Simulation summary

crystal  space group  method  formation energy [eV per atom]
KAuHfTe3  P21/m  DFT-r2SCAN  -0.89